Simulation summary

monoclinic zirconium oxide, C–Sr defect pair (CO–SrZr), charge +1, spin 1/2, on the O site with 3 Zr at a mean 2.09 Å, about C1 symmetry, nucleus: O with 4 Zr at 2.09 to 2.35 Å, 2.58 Å from the atom with the most spin by DD-PBE0 on HSE06 geometries (remark: this charge is never the stable one) => isotropic ¹⁷O hyperfine coupling a -2.95 MHz, axial ¹⁷O hyperfine coupling b (A∥ = a + 2b) -2.40 MHz, quadrupole coupling eQVzz/h of ¹⁷O -1.23 MHz, net spin on the atom (in its Voronoi cell) 0.019 electrons
CH$_3$-terminated Si(111) (one CH$_3$ per top-layer Si), etch step (*Si)3Si(CH3) + HF(g) + HF(g) → (*Si)3SiF + CH4(g) + HF(g) (HF replacing CH3, with a second HF as the proton's relay), lateral cell size: 1.15 nm² by r2SCAN+rVV10 => Si-F distance at the transition state (a bond that the reaction forms) 3.04 Å, F-H distance at the transition state (a bond that the reaction forms) 1.23 Å, C-H distance at the transition state (a bond that the reaction forms) 1.25 Å, F-H distance at the transition state (a bond that the reaction breaks, shorter of two) 1.07 Å, F-H distance at the transition state (a bond that the reaction breaks, longer of two) 1.35 Å, Si-C distance at the transition state (a bond that the reaction breaks) 2.14 Å
deposition reaction TiF$_4$ + 6 SiH$_3$Cl → TiSi$_2$ + SiF$_4$ + 3 SiH$_2$Cl$_2$ + 6 H$_2$ (solid TiSi$_2$, all other species gaseous) by optB88-vdW//rev-vdW-DF2 (remark: this method missed its lab check, putting depositions too far uphill) => electronic reaction energy -1.28 eV, reaction free energy with each gas at 1 bar (200 °C) -2.56 eV, reaction free energy with each gas at 1 bar (300 °C) -2.80 eV, reaction free energy with each gas at 1 bar (400 °C) -3.05 eV
Si$_{40}$C$_{44}$H$_{60}$ model of a-SiC:H at 42 at% H, reaction Si-H + CH3OH → Si-OCH3 + H2 of one molecule with one Si-H bond, attacked site SiH_1C_1Si_2, representative 1.48 Å bond, leaving H bound to 1 Si by r2SCAN+rVV10 (remark: barely checked against measurements; the glass is a bond-switching model; probably about 0.2 eV too low, to judge by coupled cluster on molecules) => transition-state energy (relative to the free gas and the empty glass) 2.56 eV, activation barrier (from the molecule's lowest state beside the bond) 2.50 eV
amorphous InZnO_x (In/Zn = 1/2), Zn atom (bonded to 3 O and 1 H; to 4 O without the defect; 1.86 Å from the defect) at an O vacancy holding one H (charge +1; as H on metal; the missing O was bonded to 4 Zn; nearest metals Zn at 1.9 Å, Zn at 1.9 Å, Zn at 2.0 Å, Zn at 2.5 Å and Zn at 3.5 Å) by HSE06 on r2SCAN geometries (remark: such values missed their lab check; a learned potential made the glass) => quadrupole coupling C_Q of ⁶⁷Zn -21.5 MHz
O vacancy close to the o-HfO$_2$(100)/a-SiO$_2$ heterointerface, orthorhombic HfO$_2$, 5.7 Å from interface 2, Hf CN = 3 by r2SCAN meta-GGA (remark: one site in one model; the same calculation in HSE06 missed its lab check) => effective correlation energy U (charge 0) 1.14 eV, effective correlation energy U (charge -1) 0.00 eV
the reaction SiCl4* → SiCl3* + Cl* on Si-terminated IrSi(011) (axes b < a < c) precovered with 7.6 Si per nm², 1.57 nm² cell by RPBE//rev-vdW-DF2 (remark: the saddle is mainly another motion than the bond's breaking; the reactant is unbound in this method, so this means little) => activation barrier from the adsorbed reactant 0.71 eV
amorphous InZnO_x (In/Zn = 2/1), O atom (bonded to 3 In and 1 Zn; 3.20 Å from the defect) at an O vacancy with one H 4.4 Å away (charge -1; as H on metal; the missing O was bonded to 2 In and 2 Zn; the metals nearest to the vacant site are In at 1.8 Å, In at 2.0 Å, Zn at 2.2 Å, Zn at 3.2 Å and In at 3.5 Å) by r2SCAN meta-GGA (remark: such values missed their lab check; a learned potential made the glass; the structure isn't a minimum in HSE06; it may ionize in a larger cell; metals trap two of the electrons, and in HSE06 such forms are almost never as stable as charge +1) => quadrupole coupling C_Q of ¹⁷O 2.93 MHz, field-gradient asymmetry η 0.64
elementary step HCOOH* ⟶ HCOO* + H* on a Ru(10$\bar{1}$5) surface precovered with 2,4-dimethylpentadienyl (C7H11) at 1.2 nm⁻², 1.69 nm² cell, dmpd: 2,4-dimethylpentadienyl by RPBE//rev-vdW-DF2 (remark: not checked against measurements) => reaction energy (each species adsorbed separately) -1.37 eV
BN (boron nitride) (space group No. 216), Si–vacancy defect pair (SiB–VN), charge state -1, total spin 1/2, approximate point group C1 by PBEsol on HSE06 geometries => net spin on all the B atoms 0.58 electrons, net spin on all the N atoms 0.23 electrons, net spin on all the Si atoms 0.19 electrons
ordered Hf$_{0.5}$Zr$_{0.5}$O$_2$ (space group No. 7), substitutional Cr impurity at the Hf site (CrHf), polar orthorhombic phase, Hf and Zr in alternate (001) planes, charge -2, spin 2, about C1 symmetry, nucleus: O with 2 Zr at 2.06 to 2.18 Å and 1 Hf at 2.11 Å, 2.5 Å from the atom with the most spin by HSE06 hybrid DFT => principal ¹⁷O hyperfine value (smallest in size) -6.14 MHz, principal ¹⁷O hyperfine value (middle in size) -6.36 MHz, principal ¹⁷O hyperfine value (largest in size) -9.49 MHz, core-polarization part of the isotropic ¹⁷O hyperfine coupling 0.55 MHz
third transition state in the aqueous cleavage of the Si-Si bond of SiH3-SiH3 (a cluster model of silicon) by OH⁻, 4 further explicit waters, etchant at 1 mol/L, associative path; at this point: H transfer by ωB97M-V/SMD//B3LYP-D4 => intrinsic atomic orbital charge on the central Si 1.01 e, intrinsic atomic orbital charge on the leaving Si -0.08 e